Computed values

| Crystal | Space group | Case | Functional | Remark | Result | experiment |
|---|---|---|---|---|---|---|
| WRh₃ | C2/m, No. 12 | neutral interstitial N atom (Nᵢ), 32-atom cell, Rh-rich | r²SCAN+D3(BJ) | - | formation energy 1.09 eV | - |
| Hf2ZrTiS8 | P1 | As substituting for S (site 8 of 8), 1 in 16 | r²SCAN+D3(BJ)-ATM | doubtful | substitution energy 2.97 eV | - |
| IrAl₃ | P6₃/mmc, No. 194 | Ga-on-Ir substitution (Ga(Ir)), 12.5% Ga | DFT-r2SCAN | - | lattice constant a 4.291 Å; lattice constant c 7.746 Å; mean distance from the doped site to its 11 nearest neighbours 2.701 Å; change in volume per atom 1.009 % | - |
| Y₆CSe₅ | C2/m, No. 12 | - | DFT-HSE06 | doubtful: it includes the strain energy of another functional's geometry | formation energy -1.82 eV/atom | - |
| tetragonal AgGaS₂ | - | Ti-on-Ga substitution (Ti(Ga)), 1 in 8 | DFT-r2SCAN | - | net spin moment of the cell 0.998 μB; largest spin moment on one atom 0.824 μB | - |
| ZrTi2VN4 | R-3m | (11-20) surface, 4.5 Å film | DFT-r2SCAN | - | mean distance to the nearest neighbour 2.048 Å; distance between the film's outermost nuclei 3.102 Å; shortest distance between two atoms 1.942 Å | - |
| CsO₃ | P2₁/c, No. 14 | - | DFT-PBEsol | - | formation energy -0.65 eV/atom | - |
| HfCo₆Zn₅ (010) surface | Cmmm, No. 65 | 18.2 Å film | MACE-MPA-0 (machine-learned potential) | - | surface energy 1.59 J/m2 | - |
| VPt3 | Pm-3m | - | r²SCAN+SOC | - | density of states within about 0.4 eV of the Fermi level 0.886 states/eV per atom; largest spin moment on one atom 1.686 μB; largest orbital moment on one atom, in size 0.051 μB | VPt3 (phase not stated): ordered moment = 1 μB (for V, 1.7 K, atomically ordered) |
| Ru₂CoCu | P6̄m2, No. 187 | - | DFT-PBEsol | - | lowest optical phonon at the zone centre (negative if imaginary) 106.6 cm⁻¹ | - |
| CsMg2Cd2As3 | P-4m2 | K substituting for Cs, 1 in 4 | PBEsol0 | - | theoretical widest gap near the Fermi level 1.863 eV; theoretical gap between filled and empty levels 1.863 eV | - |
| RuIr₄ (110) surface | I4/m, No. 87 | 12.8 Å film | DFT-r2SCAN | - | theoretical band gap 0.00 eV | - |
| Ag9Cu | P4/mmm | (101) surface, 11.3 Å film | HSEsol | doubtful: it includes the strain energy of another functional's geometry | surface energy 1.15 J/m2 | - |
| Sb₄Te₃ | R3̄m, No. 166 | Se-on-Te substitution (Se(Te)) (3-fold site), 3.7% Se | DFT-r2SCAN | - | lattice constant a 4.309 Å; lattice constant c 43.39 Å; mean distance from the doped site to its 3 nearest neighbours 2.822 Å; change in volume per atom -0.329 % | - |
| TaNi5 | Cmmm | - | EAM (force field) | - | volume 11.6 Å³/atom | - |
| GaAl₆P₇ | R3, No. 146 | - | DFT-HSE06 | - | theoretical widest gap near the Fermi level 2.298 eV; theoretical gap between filled and empty levels 2.298 eV | - |
| Hf₄NbC₂N₃ | Cm, No. 8 | neutral Hf vacancy defect (Vac(Hf)) (site 4 of 4), 30-atom cell, from the pure elements | DFT-r2SCAN | - | formation energy 3.63 eV | - |
| Rh₃Co₃Ru₂ | P2/m, No. 10 | - | DFT-r2SCAN | - | density of states within about 0.4 eV of the Fermi level 1.225 states/eV per atom; spin polarisation near the Fermi level -13.28 %; largest spin moment on one atom 2.088 μB; energy of mixing from Rh3Co5 and Rh3Ru5 in the P2/m structure 106.9 meV/atom | - |
| Sc₃Ir₂Co | Cmmm, No. 65 | - | DFT-HSE06 | - | theoretical band gap 0.00 eV | - |
| Sc6Ni3PtCu6 | P-6 | - | DFT-r2SCAN | - | density of states within about 0.4 eV of the Fermi level 0.667 states/eV per atom; energy of mixing from Sc3Ni2Cu3 and Sc3Pt2Cu3 in the P-62m structure 4.446 meV/atom | - |
| Fe₅Co₄Ni (101) surface | P4/m, No. 83 | 10.3 Å film | DFT-HSE06 | - | magnetic moment 2.40 μB/atom | - |
| AgNCO | P2₁/m, No. 11 | Cr-on-Ag substitution (Cr(Ag)), 1 in 8 | DFT-r2SCAN | - | net spin moment of the cell 5 μB; largest spin moment on one atom 3.638 μB | - |
| Pt₂Cu₃ | P4₂/m, No. 84 | - | v2-sregTM | - | density of states within about 0.4 eV of the Fermi level 0.626 states/eV per atom | - |
| Zr₃Ir₂NiZnAl₂ | Cm, No. 8 | Ti-on-Zr substitution (Ti(Zr)) (site 1 of 2), 1 in 9 | DFT-r2SCAN | - | substitution energy 0.43 eV | - |